Al2Se5 (space group I4/m), uniaxial strain ε = -1% along [100] / DFT (r2SCAN) / lattice constant c 6.414 Å / density 4.262 g/cm³ / mean distance to the nearest neighbour 2.452 Å / shortest distance from Se to its first shell of neighbours 2.415 Å / longest distance from Se to its first shell of neighbours 2.677 Å / mean transverse strain -0.007 %
2H-WS2, uniaxial strain ε = +0.75% along [11-20] / r2SCAN+D3(BJ) / lattice constant c 12.38 Å / density 7.604 g/cm³ / mean distance to the nearest neighbour 2.403 Å / shortest distance from S to its first shell of neighbours 2.403 Å / longest distance from S to its first shell of neighbours 2.409 Å / mean transverse strain -0.137 % [measured: unstrained WS2 (tungstenite, P63/mmc): a = 3.154, c = 12.362 Å; unstrained WS2 (tungstenite, hexagonal, P63/mmc): density 7.733 g/cm³ (299 K, X-ray cell volume)]
In4AlN5 (space group R3m), uniaxial strain ε = -4.5% along [1-100] / DFT (r2SCAN) / lattice constant c 42.77 Å / density 6.466 g/cm³ / mean distance to the nearest neighbour 2.058 Å / shortest distance from N to its first shell of neighbours 1.858 Å / longest distance from N to its first shell of neighbours 2.186 Å / mean transverse strain 1.452 %
CNH6F (space group R3m), +1.5% equibiaxial strain in (0001) / HSE06+D3 (remark: doubtful: two programs disagree under rVV10) / lattice constant c 13.09 Å